DFT results

Within r²SCAN with spin–orbit coupling + Boltzmann transport with a constant mean free path, SbZr2 in I4/mmm, No. 139 (cell and coordinates from the r²SCAN meta-GGA) (remark: not checked against measurements) is found to have a transverse orbital magnetoresistance Δρ/ρ (averaged over three axes, with field times mean free path at 100 T nm) of 2.1 %, a transverse orbital magnetoresistance Δρ/ρ (averaged over three axes, with field times mean free path at 1000 T nm) of 59 %, a longitudinal orbital magnetoresistance Δρ/ρ (averaged over three axes, with field times mean free path at 100 T nm) of 0.98 % and a longitudinal orbital magnetoresistance Δρ/ρ (averaged over three axes, with field times mean free path at 1000 T nm) of 19 %.
Within LAK + Boltzmann transport with a constant mean free path, Ge3LaRu in I4mm, No. 107 (cell and coordinates from the r²SCAN meta-GGA) (remark: not checked against measurements) is found to have a transverse orbital magnetoresistance Δρ/ρ (averaged over three axes, with field times mean free path at 100 T nm) of 0.49 %, a transverse orbital magnetoresistance Δρ/ρ (averaged over three axes, with field times mean free path at 1000 T nm) of 25 %, a longitudinal orbital magnetoresistance Δρ/ρ (averaged over three axes, with field times mean free path at 100 T nm) of 0.15 % and a longitudinal orbital magnetoresistance Δρ/ρ (averaged over three axes, with field times mean free path at 1000 T nm) of 6.6 %.
Within HSE06 + Boltzmann transport with a constant mean free path, Sr2Au6Ga3 in R-3c (r2SCAN structure) (remark: not checked against measurements) is found to have a transverse orbital magnetoresistance Δρ/ρ (averaged over three axes, with field times mean free path at 100 T nm) of 4.8 %, a transverse orbital magnetoresistance Δρ/ρ (averaged over three axes, with field times mean free path at 1000 T nm) of 95 %, a longitudinal orbital magnetoresistance Δρ/ρ (averaged over three axes, with field times mean free path at 100 T nm) of 2.6 % and a longitudinal orbital magnetoresistance Δρ/ρ (averaged over three axes, with field times mean free path at 1000 T nm) of 34 %.
Bi2Pd2Sr in P4/nmm, No. 129 (cell and coordinates from the r²SCAN meta-GGA) was studied in r²SCAN with spin–orbit coupling + Boltzmann transport with a constant mean free path (remark: not checked against measurements; without dispersion, so weakly bound layers or chains may lie too far apart), where its transverse orbital magnetoresistance Δρ/ρ (averaged over three axes, with field times mean free path at 100 T nm) equals 2.8 %, its transverse orbital magnetoresistance Δρ/ρ (averaged over three axes, with field times mean free path at 1000 T nm) equals 65 %, its longitudinal orbital magnetoresistance Δρ/ρ (averaged over three axes, with field times mean free path at 100 T nm) equals 0.95 % and its longitudinal orbital magnetoresistance Δρ/ρ (averaged over three axes, with field times mean free path at 1000 T nm) equals 11 %.
Within r²SCAN + Boltzmann transport with a constant mean free path, Mg3Pt2Al in Fd-3m (r2SCAN structure) (remark: not checked against measurements) is found to have a transverse orbital magnetoresistance Δρ/ρ (averaged over three axes, with field times mean free path at 100 T nm) of 5.0 %, a transverse orbital magnetoresistance Δρ/ρ (averaged over three axes, with field times mean free path at 1000 T nm) of 82 %, a longitudinal orbital magnetoresistance Δρ/ρ (averaged over three axes, with field times mean free path at 100 T nm) of 2.0 % and a longitudinal orbital magnetoresistance Δρ/ρ (averaged over three axes, with field times mean free path at 1000 T nm) of 22 %.
Rb2LaNb2O7 in Cmcm (r2SCAN structure, axes c < b < a) was studied in HSE06 + Boltzmann transport with a constant mean free path (remark: not checked against measurements), where its transverse orbital magnetoresistance Δρ/ρ (averaged over three axes, with field times mean free path at 100 T nm) equals 0.49 %, its transverse orbital magnetoresistance Δρ/ρ (averaged over three axes, with field times mean free path at 1000 T nm) equals 30 %, its longitudinal orbital magnetoresistance Δρ/ρ (averaged over three axes, with field times mean free path at 100 T nm) equals 0.046 % and its longitudinal orbital magnetoresistance Δρ/ρ (averaged over three axes, with field times mean free path at 1000 T nm) equals 1.3 %.
Within HSE06 + Boltzmann transport with a constant mean free path, monoclinic CoGe in C2/m, No. 12 (r2SCAN-optimized geometry with lattice parameters b < c < a) (remark: not checked against measurements) is found to have a transverse orbital magnetoresistance Δρ/ρ (averaged over three axes, with field times mean free path at 100 T nm) of 0.41 %, a transverse orbital magnetoresistance Δρ/ρ (averaged over three axes, with field times mean free path at 1000 T nm) of 16 %, a longitudinal orbital magnetoresistance Δρ/ρ (averaged over three axes, with field times mean free path at 100 T nm) of 0.25 % and a longitudinal orbital magnetoresistance Δρ/ρ (averaged over three axes, with field times mean free path at 1000 T nm) of 11 %.
Within r²SCAN + Boltzmann transport with a constant mean free path, BaGe2Rh2 in I4/mmm, No. 139 (cell and coordinates from the r²SCAN meta-GGA) (remark: not checked against measurements) is found to have a transverse orbital magnetoresistance Δρ/ρ (averaged over three axes, with field times mean free path at 100 T nm) of 0.86 %, a transverse orbital magnetoresistance Δρ/ρ (averaged over three axes, with field times mean free path at 1000 T nm) of 20 %, a longitudinal orbital magnetoresistance Δρ/ρ (averaged over three axes, with field times mean free path at 100 T nm) of 0.22 % and a longitudinal orbital magnetoresistance Δρ/ρ (averaged over three axes, with field times mean free path at 1000 T nm) of 5.5 %.
Within r²SCAN with spin–orbit coupling + Boltzmann transport with a constant mean free path, As2Ni4Y in P4_2/mnm, No. 136 (cell and coordinates from the r²SCAN meta-GGA) (remark: not checked against measurements) is found to have a transverse orbital magnetoresistance Δρ/ρ (averaged over three axes, with field times mean free path at 100 T nm) of 3.8 %, a transverse orbital magnetoresistance Δρ/ρ (averaged over three axes, with field times mean free path at 1000 T nm) of 68 %, a longitudinal orbital magnetoresistance Δρ/ρ (averaged over three axes, with field times mean free path at 100 T nm) of 1.4 % and a longitudinal orbital magnetoresistance Δρ/ρ (averaged over three axes, with field times mean free path at 1000 T nm) of 20 %.
Within PBEsol + Boltzmann transport with a constant mean free path, Au4In6K in P-6m2, No. 187 (cell and coordinates from the r²SCAN meta-GGA) (remark: not checked against measurements) is found to have a transverse orbital magnetoresistance Δρ/ρ (averaged over three axes, with field times mean free path at 100 T nm) of 4.2 %, a transverse orbital magnetoresistance Δρ/ρ (averaged over three axes, with field times mean free path at 1000 T nm) of 85 %, a longitudinal orbital magnetoresistance Δρ/ρ (averaged over three axes, with field times mean free path at 100 T nm) of 1.6 % and a longitudinal orbital magnetoresistance Δρ/ρ (averaged over three axes, with field times mean free path at 1000 T nm) of 23 %.
Within r²SCAN + Boltzmann transport with a constant mean free path, AuLi2Sb in F-43m, No. 216 (cell and coordinates from the r²SCAN meta-GGA) (remark: not checked against measurements; the lattice has imaginary phonons at 295 K in one or more functionals) is found to have a transverse orbital magnetoresistance Δρ/ρ (averaged over three axes, with field times mean free path at 100 T nm) of 6.7 %, a transverse orbital magnetoresistance Δρ/ρ (averaged over three axes, with field times mean free path at 1000 T nm) of 270 %, a longitudinal orbital magnetoresistance Δρ/ρ (averaged over three axes, with field times mean free path at 100 T nm) of 6.2 % and a longitudinal orbital magnetoresistance Δρ/ρ (averaged over three axes, with field times mean free path at 1000 T nm) of 150 %.
Within r²SCAN + Boltzmann transport with a constant mean free path, PdSn4 in Ccce (r2SCAN structure, axes c < a < b) (remark: not checked against measurements) is found to have a transverse orbital magnetoresistance Δρ/ρ (averaged over three axes, with field times mean free path at 100 T nm) of 6.1 %, a transverse orbital magnetoresistance Δρ/ρ (averaged over three axes, with field times mean free path at 1000 T nm) of 140 %, a longitudinal orbital magnetoresistance Δρ/ρ (averaged over three axes, with field times mean free path at 100 T nm) of 2.4 % and a longitudinal orbital magnetoresistance Δρ/ρ (averaged over three axes, with field times mean free path at 1000 T nm) of 31 %.
Al2Ba in Fd-3m, No. 227 (cell and coordinates from the r²SCAN meta-GGA) was studied in PBEsol + Boltzmann transport with a constant mean free path (remark: not checked against measurements), where its transverse orbital magnetoresistance Δρ/ρ (averaged over three axes, with field times mean free path at 100 T nm) equals 1.4 %, its transverse orbital magnetoresistance Δρ/ρ (averaged over three axes, with field times mean free path at 1000 T nm) equals 44 %, its longitudinal orbital magnetoresistance Δρ/ρ (averaged over three axes, with field times mean free path at 100 T nm) equals 0.57 % and its longitudinal orbital magnetoresistance Δρ/ρ (averaged over three axes, with field times mean free path at 1000 T nm) equals 9.2 %.
Within LAK + Boltzmann transport with a constant mean free path, CaSb2 in P2_1/m, No. 11 (DFT-r2SCAN optimised structure, b0 < a0 < c0) (remark: not checked against measurements; without dispersion, so weakly bound layers or chains may lie too far apart) is found to have a transverse orbital magnetoresistance Δρ/ρ (averaged over three axes, with field times mean free path at 100 T nm) of 3.6 %, a transverse orbital magnetoresistance Δρ/ρ (averaged over three axes, with field times mean free path at 1000 T nm) of 97 %, a longitudinal orbital magnetoresistance Δρ/ρ (averaged over three axes, with field times mean free path at 100 T nm) of 1.3 % and a longitudinal orbital magnetoresistance Δρ/ρ (averaged over three axes, with field times mean free path at 1000 T nm) of 22 %.
Within r²SCAN with spin–orbit coupling + Boltzmann transport with a constant mean free path, MgRuSn4 in I4/mcm (r2SCAN structure) (remark: not checked against measurements) is found to have a transverse orbital magnetoresistance Δρ/ρ (averaged over three axes, with field times mean free path at 100 T nm) of 4.5 %, a transverse orbital magnetoresistance Δρ/ρ (averaged over three axes, with field times mean free path at 1000 T nm) of 130 %, a longitudinal orbital magnetoresistance Δρ/ρ (averaged over three axes, with field times mean free path at 100 T nm) of 1.6 % and a longitudinal orbital magnetoresistance Δρ/ρ (averaged over three axes, with field times mean free path at 1000 T nm) of 21 %.
Li2Sb in P-62c, No. 190 (cell and coordinates from the r²SCAN meta-GGA) was studied in r²SCAN with spin–orbit coupling + Boltzmann transport with a constant mean free path (remark: not checked against measurements), where its transverse orbital magnetoresistance Δρ/ρ (averaged over three axes, with field times mean free path at 100 T nm) equals 1.0 %, its transverse orbital magnetoresistance Δρ/ρ (averaged over three axes, with field times mean free path at 1000 T nm) equals 56 %, its longitudinal orbital magnetoresistance Δρ/ρ (averaged over three axes, with field times mean free path at 100 T nm) equals 0.44 % and its longitudinal orbital magnetoresistance Δρ/ρ (averaged over three axes, with field times mean free path at 1000 T nm) equals 15 %.